Computed values

With HSE06, we obtain for the orthorhombic MoPd2(100) surface (Cmcm) (16.4 Å film) a calculated band-gap energy of 0.00 eV.